Computed values

We ran GGA-PBEsol on BeZn3Te4 (R3m, #160) (strained +6.75% in shear between [1-100] and [0001]) and found that its energy relative to the unstrained cell is 9.265 meV/atom and its shear stress is 1.687 GPa. We ran LDA on GeSi2 (I41/amd) (+1.6% biaxial strain in the (001) plane) and found that its energy relative to the unstrained cell is 5.096 meV/atom and its mean in-plane stress, positive in tension is 2.457 GPa. When MgCd4S2Se3 (R3m, #160) (-4.5% axial strain in the [0001] direction) is calculated with TM, the energy relative to the unstrained cell is 9.249 meV/atom and the uniaxial stress, positive in tension is -2.247 GPa. We ran TM on MgCd2Te3 (Cmc2_1, #36) (-2.25% [001] uniaxial strain, lateral dimensions fixed) and found that its energy relative to the unstrained cell is 3.970 meV/atom and its uniaxial stress, positive in tension is -1.514 GPa. When Zn4SSe3 (Cm, #8) (under biaxial strain of -0.5% in the (001) plane) is calculated with Stillinger-Weber (force field), the energy relative to the unstrained cell is 0.391 meV/atom and the mean in-plane stress, positive in tension is -0.563 GPa. We ran rVV10 on P2Se (P21/m) (-0.75% biaxial strain in the (001) plane) and found that its energy relative to the unstrained cell is 0.810 meV/atom and its mean in-plane stress, positive in tension is -0.779 GPa. When Mg2CuGaSe4 (I-42m) (+1.6% uniaxial strain along [110]) is calculated with GGA-PBEsol, the energy relative to the unstrained cell is 1.153 meV/atom and the uniaxial stress, positive in tension is 0.965 GPa. We ran AM05 on BaBi2Al2O7 (R32, #155) (under biaxial strain of +0.75% in the (0001) plane) and found that its energy relative to the unstrained cell is 0.794 meV/atom and its mean in-plane stress, positive in tension is 0.927 GPa.